Calculated properties

We ran rev-vdW-DF2 on the band of the Mo-B stretch of B bonded to two Cl and three Mo (mixed with the B-Cl stretch of Cl bonded to B and two Mo; one mode per cell) at the reacting site after the step BCl3 → BCl2* + Cl* on bare Mo(110) (1.1 nm² cell) (remark: such values missed their lab check in r2SCAN+rVV10; the product may have lower forms) and found that its harmonic normal-mode frequency is 314 cm-1. When the band of the bend of SiH bonded to three Si (8 modes per cell) at the reacting site after the step SnCl4(g) → SnCl3* + Cl* (at two bonded surface atoms (bare Si and bare Si)) on Si(110) slab with H atoms on the remaining surface sites (lateral cell size 1.3 nm²) is calculated with r²SCAN+rVV10 (remark: the product may have lower forms), the mean harmonic wavenumber weighted by IR intensity is 627 cm-1 and the harmonic frequency ω of the deuterated analog (D for H) is 469 cm-1. We ran PBEsol at r²SCAN's lattice on Ga on Zr's site next to N on O's site in monoclinic ZrO2 (space group P21/c) (charge +4, at a 3-fold site of O, C1 symmetry, local vibrational mode: the 3rd highest of 3) (remark: its lab check passed, but had no case like this; the structure may be metastable in r2SCAN; may lie within the host's longitudinal optical band) and found that its mode frequency (harmonic) is 813 cm-1. When the band of the bend of OH bonded to two Zn (the lower in wavenumber of 2 such; one mode per cell) at the reacting site after the step O-H* + SiH3(NiPr2) → O-SiH3* + HNiPr2 on a-InGaZnO₄ with 6.9 surface OH sites per nm² (lateral cell size 1.2 nm²) is calculated with r²SCAN+rVV10 (remark: such values missed their lab check in r2SCAN+rVV10; one small patch, and a learned potential made the glass; the product may have lower forms; less sure, as it couples to atoms that were held), the harmonic normal-mode frequency is 694 cm-1 and the harmonic frequency ω of the deuterated analog (D for H) is 516 cm-1.